DFT results

| compound | symmetry | system | theory | remark | result | lab value |
|---|---|---|---|---|---|---|
| CdCN<sub>2</sub> (cadmium cyanamide) | R-3m | shear strain of +3% between the [0001] and [11-20] directions | N12 | without LO-TO splitting | highest optical phonon frequency at Γ 2134 cm-1 | - |
| AuGeP | R3m | - | BEEF-vdW | - | hole conductivity effective mass (directional harmonic mean) 0.211 m_0; shear modulus (VRH average) 31.94 GPa; Young's modulus (Voigt–Reuss–Hill average) 82.09 GPa; elastic stiffness c11 99.06 GPa; elastic stiffness c12 21.33 GPa | - |
| famatinite Cu<sub>3</sub>S<sub>4</sub>Sb | - | - | HSE | doubtful | computed bandgap 0.82 eV | band gap = 0.74 eV (famatinite, 298 K) |
| Ag<sub>2</sub>Ti | I4/mmm | - | AM05 | - | near-Fermi-level density of states (DOS, window half-width ≈ 0.2 eV) 0.704 states/eV per atom; average band velocity magnitude at E<sub>F</sub> 2.213 10⁵ m/s; spin polarisation of the electronic states near the Fermi level 10.82 %; highest spin magnetic moment among all atomic sites 0.373 μB | - |
| FeGeIrTi | I-4m2 | - | PET-OMat-S (machine-learned potential) | - | B<sub>0</sub> 223 GPa | - |
| SSb<sub>3</sub>ScSe<sub>4</sub>Te | Pm | - | MACE-MPA-0+D3(BJ) (machine-learned potential) | - | average volume per atom 26.0 Å3/atom | - |
| Cd<sub>2</sub>HfO<sub>6</sub>Sn | R3 | - | GGA-PBEsol | - | formation energy per atom -2.01 eV per atom | - |
| CaPb2SnTe4 | P2/m | - | optPBE-vdW | - | formation energy per atom -0.72 eV per atom | - |
| S<sub>2</sub>SeTeZr<sub>2</sub> | P3m1 | (0001)-plane biaxial strain: +1.5% | r2SCAN+D3(BJ) | - | near-Fermi-level density of states (DOS, window half-width ≈ 0.2 eV) 0.219 states/eV per atom; E(ε) − E(0) 4.066 meV per atom; mean biaxial stress (tension positive) 1.823 GPa | - |
| Cu<sub>2</sub>LaLuO<sub>2</sub>Se<sub>2</sub> | P4mm | -2.4% [100] uniaxial strain, lateral dimensions fixed | GGA-PBEsol | - | lowest optical phonon frequency at Γ (imaginary shown as negative) 59.58 cm-1 | - |
| ZrAuAl | P63/mmc | +3% uniaxial strain along [11-20] | r²SCAN | - | mean transverse normal strain -1.317 % | - |
| GaMg<sub>2</sub>Pd<sub>3</sub> | P-3m1 | - | r2SCAN+SOC | - | formation energy per atom -0.72 eV per atom | - |
| Rb2NaGaI4 | P2/m | at 4 GPa | GGA-PBEsol | - | lowest optical phonon frequency at Γ (imaginary shown as negative) 15.18 cm-1; ⟨ε<sub>∞</sub>⟩ 4.430; direction-averaged n(0) 2.105 | - |
| Nb<sub>5</sub>S<sub>6</sub>Ta | P-31m | (0001)-plane biaxial strain: +2% | LDA (VWN) | - | near-Fermi-level density of states (DOS, window half-width ≈ 0.4 eV) 0.637 states/eV per atom | - |
| cubic zirconium nitride | - | biaxially strained by -2.4% in the (111) plane, cell otherwise fixed | MACE-MPA-0 (machine-learned potential) | without LO-TO splitting | highest optical phonon frequency at Γ 463 cm-1 | - |
| Pd<sub>5</sub>Ta | Cmmm | (010)-plane biaxial strain: +0.8% | GGA-PBEsol | without LO-TO splitting | highest optical phonon frequency at Γ 216 cm-1 | - |